Computed values

Formula	Functional	Result
B-for-Si substitution at plane 3, site 5 (4-fold coordinated by Si) in wide sample 6 of the a-Ti0.50Si0.50-on-Si contact	r²SCAN	change in volume relative to the undoped structure -12.0 Å³; residual energy E_res after removing the dopant 0.00015 eV; residual volume change after dopant removal (absolute value) 0.32 Å³
GeCl2 insertion into H3C-SiH3	CCSD(T) at the basis limit	activation barrier for insertion 165.00 kJ/mol; reaction energy ΔE -56.16 kJ/mol; singlet–triplet gap of the inserting species 273.47 kJ/mol
Σ27(115) Cu GB with S_Cu at the small-volume site	r²SCAN	segregation energy per defect -0.5 eV; grain boundary energy 0.32 J m⁻²; grain boundary expansion 1.33 Å; specific resistance 0.751 fΩ m²
Si(0)-Si(III)-O hop of Ga at a rough interface between (001)-oriented silicon and SiO2 (entry 2, 2.27 Å Si-Si bond, 124° Si-O-Si angle, system charge +1)	HSE06 (VASP, on relaxed structures, repeats: 1x2x1, spin orbit: False)	Em 1.70 eV
O-decorated Ru (10-12) grain boundary (interstitial site 1 + loose substitutional site)	r2SCAN (CP2K, on a learned potential's structure, mesh ang: 28, transmission mesh ang: 130)	specific resistance 0.723 fΩ m²
Mo Σ27(552) grain boundary	r2SCAN (VASP, on a learned potential's structure, coarse mesh)	grain boundary energy 2.287 J m⁻²
P substituting for Si in plane 5 (site 1, 4 Si neighbors) at the a-Hf0.50Si0.50/Si interface, sample 2	r2SCAN (VASP, relaxed, k points: 4, spin orbit: False)	segregation energy relative to the bulk -0.3 eV; electron SBH shift -0.558 eV; change in volume relative to the undoped structure 0.942 Å³
Li jump (charge state +1) along the O-Si⁴⁺-O unit at site 30, with Si-O-Si bond angles of 153° and 157°, in model B of the SiO2/Si(001) interface	HSE	E_f (relative to the atom in c-Si and the same-charge host) -2.53 eV; hop reaction energy (EFS − EIS) -0.150 eV; Em 0.29 eV
Si jump around site 16 (Si-O-Si bond angles of 139° and 152°) along O-Si⁴⁺-O in Si(111)/SiO2 interface model A	HSE	E_form vs. the atom in crystalline Si 4.22 eV; hop reaction energy (EFS − EIS) 0.650 eV; Em 2.37 eV
O-doped Ir Σ3(112) grain boundary (interstitial site 3)	r2SCAN (our DFT code, on a learned potential's structure)	specific resistance 0.675 fΩ m²
(10-11) grain boundary in ruthenium doped substitutionally with sulfur at the site of large local atomic volume	r²SCAN	segregation energy per defect -0.56 eV; grain boundary energy -0.11 J m⁻²; grain boundary expansion 1.21 Å
indium impurity occupying germanium site 3 in plane 4, surrounded by 2 Ge and 2 Si, at an amorphous Ti0.50(Si,Ge)0.50 contact on Si0.5Ge0.5 (sample 10)	HSE06 (VASP, unrelaxed, k points: 2, spin orbit: False)	segregation energy relative to the bulk -0.48 eV; electron SBH shift 0.682 eV
Al-for-Ge substitution at site 4 in plane 2 of the a-Ti0.33(Si,Ge)0.67-on-Si0.5Ge0.5 contact (coordination 1 Ti + 3 Ge + 1 Si, sample 4)	r2SCAN (VASP, relaxed)	segregation energy relative to the bulk -0.88 eV; electron SBH shift 0.290 eV; change in volume relative to the undoped structure -0.529 Å³
Si hopping along Si⁴⁺-S(for O)-Si⁴⁺ in amorphous SiO2, model B (across 9: Si-O-Si 129°) at -3.9% strain with charge +1	HSE06 (CP2K, on relaxed structures, arrangements: 3)	hop reaction energy (EFS − EIS) 0.230 eV
Ru (11-24) GB structure 2 with vacancies V_Ru (loose site) + V_Ru (tight site)	r²SCAN	segregation energy per defect -1.44 eV; grain boundary energy 3.437 J m⁻²; grain boundary expansion 0.682 Å
interstitial B in the amorphous film of an a-Ti0.50(Si,Ge)0.50/Si0.5Ge0.5 contact (site 3, 3 Ti, 4 Ge and 1 Si neighbors, sample 16)	r2SCAN (VASP, relaxed, k points: 4)	segregation energy relative to the bulk 0.09 eV; electron SBH shift 0.04 eV; change in volume relative to the undoped structure 9.90 Å³